DFT results

HSE06 predicts that the (001) facet of sellaite (MgF2) (13.8 Å thick film) has a mean nearest-neighbour distance of 1.945 Å, a vertical distance between the film's topmost and bottommost nuclei of 12.28 Å and a smallest interatomic separation of 1.873 Å.
r2SCAN gives the (110) facet of Y2Cu2Ga (Cmmm) (3.9 Å thick film) a mean nearest-neighbour distance of 2.674 Å, a vertical distance between the film's topmost and bottommost nuclei of 2.216 Å and a smallest interatomic separation of 2.626 Å.
PBEsol predicts that the (10-10) surface of Mg5Y (R32) (8.0 Å film) has a mean nearest-neighbour distance of 3.124 Å, a vertical distance between the film's topmost and bottommost nuclei of 6.845 Å and a smallest interatomic separation of 3.057 Å.
PBEsol gives the (001) facet of Ca2Ni (Cmcm) (7.9 Å thick film) a mean nearest-neighbour distance of 2.604 Å, a vertical distance between the film's topmost and bottommost nuclei of 6.537 Å and a smallest interatomic separation of 2.245 Å.
r2SCAN gives the (100) facet of TiNi2Cu (Pmmn) (6.3 Å thick film) a mean nearest-neighbour distance of 2.458 Å, a vertical distance between the film's topmost and bottommost nuclei of 4.258 Å and a smallest interatomic separation of 2.434 Å.
r2SCAN predicts that the (11-20) facet of ordered Zr0.5Ti0.5B2 (P6/mmm) (9.3 Å thick film) has a mean nearest-neighbour distance of 1.975 Å, a vertical distance between the film's topmost and bottommost nuclei of 7.990 Å and a smallest interatomic separation of 1.705 Å.
r2SCAN predicts that the (11-20) facet of Fe2Co2Ni (R3m) (3.7 Å thick film) has a mean nearest-neighbour distance of 2.337 Å, a vertical distance between the film's topmost and bottommost nuclei of 2.485 Å and a smallest interatomic separation of 2.188 Å.
r²SCAN+rVV10 predicts that a sheet of MnNiS4 (C2/m) (thickness 1 layer) has a mean nearest-neighbour distance of 2.274 Å, a distance between the outermost atomic planes of 2.578 Å, an a of 3.321 Å and a b-axis lattice constant of 5.731 Å.